{"compound": "Bi2Te3", "system": "freestanding sheet, double layer, interlayer rotation 180°, Te over a subsurface Te site", "method": "HSE06", "theoretical Eg [eV]": 0.98}
{"compound": "In4Al2PNSb4", "space_group": "P-4m2", "system": "1 + 1 superlattice", "method": "r2SCAN+D3(BJ)", "theoretical Eg [eV]": 0.00}